Computed values

## ErSBr in Pmmn, #59
PET-OMat-S+D3(BJ) (machine-learned potential) results
lowest zone-centre optic mode frequency (negative when imaginary): 44.50 1/cm

## Hg2CdSTe2 in I-4m2, #119
vdW-DF2 results
lowest zone-centre optic mode frequency (negative when imaginary): 14.11 1/cm

## Cu2GeSSe2 in Cmc21, #36
PET-MAD-S 1.6 (machine-learned potential) results
lowest zone-centre optic mode frequency (negative when imaginary): 52.00 1/cm

## C4H12Br6O4Ta2 in P-1, at 0.5 GPa
HSE06+D3(BJ) results
lowest zone-centre optic mode frequency (negative when imaginary): 29.99 1/cm

## Ga6O in R-3m, #166
PBEsol results
lowest zone-centre optic mode frequency (negative when imaginary): 48.24 1/cm

## VFeGaC in P-3m1, #164
r2SCAN results
lowest zone-centre optic mode frequency (negative when imaginary): 94.84 1/cm

## Ba8LaYC10 in P4, #75
MACE-MPA-0 (machine-learned potential) results
remark: doubtful: it relaxed to a cell whose proportions differ from the given one's by over 8%
lowest zone-centre optic mode frequency (negative when imaginary): -124.7 1/cm

## VNi6Ge6 in P6/mmm
r2SCAN results
lowest zone-centre optic mode frequency (negative when imaginary): -69.60 1/cm

## LaPt2Ga2 in P4/nmm, #129
PET-OMat-S (machine-learned potential) results
lowest zone-centre optic mode frequency (negative when imaginary): 47.78 1/cm

## AuRh7 in Fm-3m, #225
PBEsol results
lowest zone-centre optic mode frequency (negative when imaginary): 108.3 1/cm

## Ti2WFe3 in P4/mmm, #123
PBEsol results
lowest zone-centre optic mode frequency (negative when imaginary): 103.2 1/cm

## Hf2RuPdP2 in P-4m2, #115
PBEsol results
lowest zone-centre optic mode frequency (negative when imaginary): 103.5 1/cm

## Ag2NiAl4 in R-3m
PET-OMat-S (machine-learned potential) results
lowest zone-centre optic mode frequency (negative when imaginary): 30.14 1/cm

## KMg4PAs2 in P4/mmm, #123
r2SCAN results
lowest zone-centre optic mode frequency (negative when imaginary): 44.45 1/cm

## Fe2Al2Si in P-3m1
HSE06 results
lowest zone-centre optic mode frequency (negative when imaginary): 128.4 1/cm

## Li3ReO4 in Imm2
MACE-MPA-0+D3(BJ) (machine-learned potential) results
lowest zone-centre optic mode frequency (negative when imaginary): -103.0 1/cm

## Lu3NbO7 in Pnma, #62
r2SCAN results
lowest zone-centre optic mode frequency (negative when imaginary): 37.26 1/cm
one-third of the trace of the high-frequency dielectric tensor: 4.517
mean long-wavelength refractive index: 2.125

## SrPdS2O in Cmcm, #63
PET-OMat-S (machine-learned potential) results
lowest zone-centre optic mode frequency (negative when imaginary): -129.6 1/cm

## xenon difluoride in I4/mmm, #139, at 8 GPa
HSE06+D3 results
lowest zone-centre optic mode frequency (negative when imaginary): 193.9 1/cm

## wurtzite cadmium oxide, +2% uniaxial strain along [11-20]
r2SCAN results
lowest zone-centre optic mode frequency (negative when imaginary): 60.08 1/cm

## CdZn4S2Se3 in Imm2
PBEsol results
lowest zone-centre optic mode frequency (negative when imaginary): 43.59 1/cm

## RhAgPtNiAl4 in Pmmm, #47
PBEsol results
lowest zone-centre optic mode frequency (negative when imaginary): 40.65 1/cm

## Sr2ErPt4Si3 in P-4m2
PET-OMat-S (machine-learned potential) results
lowest zone-centre optic mode frequency (negative when imaginary): 41.58 1/cm

## In2Ga2NSb3 in P3m1, #156
PBEsol results
lowest zone-centre optic mode frequency (negative when imaginary): -130.1 1/cm